Calculated properties

compound	system	method	remark	result
the gas-phase reaction AsH2(tBu) → AsH(tBu) + H	-	a collision-limit estimate on CCSD(T)//PBE0-D3(BJ)	not checked against measurements	log10 of the upper limit to the high-pressure-limit rate constant (s⁻¹) at 200 °C -17.3; log10 of the upper limit to the high-pressure-limit rate constant (s⁻¹) at 300 °C -11.3; log10 of the upper limit to the high-pressure-limit rate constant (s⁻¹) at 400 °C -7.1
gas-phase reaction [ZrPh4]2 → 2 ZrPh4	-	a collision-limit estimate on ωB97M-V//PBE0-D3(BJ)	not checked against measurements	log10 of the upper limit to the high-pressure-limit rate constant (s⁻¹) at 200 °C 11.7
gas-phase reaction ZnCl(Me-amd) → Zn(Me-amd) + Cl	Me-amd: N,N'-dimethylacetamidinato	a collision-limit estimate on ωB97M(2)//PBE0-D3(BJ)	not checked against measurements	log10 of the upper limit to the high-pressure-limit rate constant (s⁻¹) at 200 °C -33.1; log10 of the upper limit to the high-pressure-limit rate constant (s⁻¹) at 300 °C -24.3; log10 of the upper limit to the high-pressure-limit rate constant (s⁻¹) at 400 °C -18.2
gas-phase reaction BCl2(NH2) → BCl2 + NH2	-	a collision-limit estimate on PBE0-D3(BJ)	not checked against measurements	log10 of the upper limit to the high-pressure-limit rate constant (s⁻¹) at 200 °C -42.2; log10 of the upper limit to the high-pressure-limit rate constant (s⁻¹) at 300 °C -31.5; log10 of the upper limit to the high-pressure-limit rate constant (s⁻¹) at 400 °C -24.1
gas-phase reaction In(CF3)Cl2 → In(CF3)Cl + Cl	-	a collision-limit estimate on CCSD(T)//PBE0-D3(BJ)	not checked against measurements	log10 of the upper limit to the high-pressure-limit rate constant (s⁻¹) at 200 °C -23.2; log10 of the upper limit to the high-pressure-limit rate constant (s⁻¹) at 300 °C -16.2; log10 of the upper limit to the high-pressure-limit rate constant (s⁻¹) at 400 °C -11.3
gas-phase reaction GaCl3(thf) → GaCl3 + THF	thf: tetrahydrofuran	a collision-limit estimate on CCSD(T)//PBE0-D3(BJ)	not checked against measurements	log10 of the upper limit to the high-pressure-limit rate constant (s⁻¹) at 200 °C 5.0; log10 of the upper limit to the high-pressure-limit rate constant (s⁻¹) at 300 °C 7.3; log10 of the upper limit to the high-pressure-limit rate constant (s⁻¹) at 400 °C 8.9
the gas-phase reaction SiF3Br → SiF3 + Br	-	a collision-limit estimate on CCSD(T)//PBE0-D3(BJ)	not checked against measurements	log10 of the upper limit to the high-pressure-limit rate constant (s⁻¹) at 200 °C -28.7; log10 of the upper limit to the high-pressure-limit rate constant (s⁻¹) at 300 °C -20.8; log10 of the upper limit to the high-pressure-limit rate constant (s⁻¹) at 400 °C -15.2
gas-phase reaction SiH2(NEt2)2 → SiH2(NEt2) + NEt2	-	a collision-limit estimate on PBE0-D3(BJ)	not checked against measurements	log10 of the upper limit to the high-pressure-limit rate constant (s⁻¹) at 200 °C -19.3; log10 of the upper limit to the high-pressure-limit rate constant (s⁻¹) at 300 °C -12.3; log10 of the upper limit to the high-pressure-limit rate constant (s⁻¹) at 400 °C -7.4
gas-phase reaction BiMe2(OtBu) → BiMe2 + OtBu	-	a collision-limit estimate on PBE0-D3(BJ)	not checked against measurements	log10 of the upper limit to the high-pressure-limit rate constant (s⁻¹) at 200 °C -7.9; log10 of the upper limit to the high-pressure-limit rate constant (s⁻¹) at 300 °C -3.2; log10 of the upper limit to the high-pressure-limit rate constant (s⁻¹) at 400 °C 0.2
gas-phase reaction Pt(iPr-amd)2 → Pt(iPr-amd) + iPr-amd	iPr-amd: N,N'-diisopropylacetamidinato	a collision-limit estimate on ωB97M-V//PBE0-D3(BJ)	not checked against measurements	log10 of the upper limit to the high-pressure-limit rate constant (s⁻¹) at 200 °C -26.0; log10 of the upper limit to the high-pressure-limit rate constant (s⁻¹) at 300 °C -17.6; log10 of the upper limit to the high-pressure-limit rate constant (s⁻¹) at 400 °C -11.7
gas-phase reaction LaCl3(PMe3) → LaCl3 + PMe3	-	a collision-limit estimate on ωB97M-V//PBE0-D3(BJ)	not checked against measurements	log10 of the upper limit to the high-pressure-limit rate constant (s⁻¹) at 200 °C 5.9; log10 of the upper limit to the high-pressure-limit rate constant (s⁻¹) at 300 °C 8.1; log10 of the upper limit to the high-pressure-limit rate constant (s⁻¹) at 400 °C 9.7
the gas-phase reaction GaBr3(C2H4) → GaBr3 + C2H4	-	a collision-limit estimate on PBE0-D3(BJ)	not checked against measurements; a ligand is only loosely held	log10 of the upper limit to the high-pressure-limit rate constant (s⁻¹) at 200 °C 12.5
the gas-phase reaction In(tBu)3 → In(tBu)2 + tBu	-	a collision-limit estimate on ωB97M-V//PBE0-D3(BJ)	not checked against measurements	log10 of the upper limit to the high-pressure-limit rate constant (s⁻¹) at 200 °C -1.9; log10 of the upper limit to the high-pressure-limit rate constant (s⁻¹) at 300 °C 2.1; log10 of the upper limit to the high-pressure-limit rate constant (s⁻¹) at 400 °C 4.9
gas-phase reaction HfCl3(OiPr) → HfCl3 + OiPr	-	a collision-limit estimate on ωB97M(2)//PBE0-D3(BJ)	not checked against measurements	log10 of the upper limit to the high-pressure-limit rate constant (s⁻¹) at 200 °C -39.9; log10 of the upper limit to the high-pressure-limit rate constant (s⁻¹) at 300 °C -29.7; log10 of the upper limit to the high-pressure-limit rate constant (s⁻¹) at 400 °C -22.6
gas-phase reaction SnFCl3 → SnFCl2 + Cl	-	a collision-limit estimate on r2SCAN-D4//PBE0-D3(BJ)	not checked against measurements	log10 of the upper limit to the high-pressure-limit rate constant (s⁻¹) at 200 °C -20.2; log10 of the upper limit to the high-pressure-limit rate constant (s⁻¹) at 300 °C -13.6; log10 of the upper limit to the high-pressure-limit rate constant (s⁻¹) at 400 °C -9.0
gas-phase reaction WF(OH)5 → WF(OH)4 + OH	-	a collision-limit estimate on CCSD(T)//PBE0-D3(BJ)	not checked against measurements	log10 of the upper limit to the high-pressure-limit rate constant (s⁻¹) at 200 °C -19.2; log10 of the upper limit to the high-pressure-limit rate constant (s⁻¹) at 300 °C -12.8; log10 of the upper limit to the high-pressure-limit rate constant (s⁻¹) at 400 °C -8.3